an isolated B⁰–Al⁰ atom pair (lowest electronic state found, interaction energy divided by the bare nuclear Coulomb repulsion) was studied in scalar-relativistic r2SCAN (remark: not checked against measurements), where its screening function at an interatomic distance of 0.3 Å equals 0.239, its screening function at an interatomic distance of 0.35 Å equals 0.199, its screening function at an interatomic distance of 0.4 Å equals 0.164, its screening function at an interatomic distance of 0.45 Å equals 0.135, its screening function at an interatomic distance of 0.5 Å equals 0.112 and its screening function at an interatomic distance of 0.6 Å equals 0.0779.

Within HSE06-D3(BJ)//r2SCAN+rVV10, the etch step Br2(g) → Br (on 1 Ga) + Br (on 1 N) (Br2 breaking its Br-Br bond) on bare GaN(10$\bar{1}$0) slab (simulation cell of 0.99 nm²) (remark: not checked against measurements) is found to have an adsorption energy of the pre-reaction complex (negative if exothermic) of -1.33 eV and an energy of reaction (infinitely separated reactants to product) of -2.22 eV.

Within r2SCAN ΔSCF on r2SCAN+rVV10 geometries, a C atom (bonded to 3 H and C) of intact adsorbed EtCOOH on bare (0001)-oriented ruthenium surface (surface coverage 0.99 nm⁻²) (remark: not checked against measurements; the hole is probably overscreened in this small cell) is found to have a ΔE$_{B}$(C 1s) relative to C bonded to 3 H and C in C2H5COOH(g), after adding the adsorbate-free surface's work function Φ of -0.40 eV and a final-state (screening) part of the C 1s shift (relative to C bonded to 3 H and C in gaseous EtCOOH, after adding the adsorbate-free surface's work function) of -1.41 eV.

an isolated Ne⁰–Si⁰ atom pair (lowest electronic state found, relative to the separated-atom limit) was studied in scalar-relativistic PBE0 (remark: not checked against measurements), where its interaction energy at a separation of 2.4 Å equals 0.117 eV, its interaction energy at a separation of 2.6 Å equals 0.044 eV and its interaction energy at a separation of 2.8 Å equals 0.011 eV.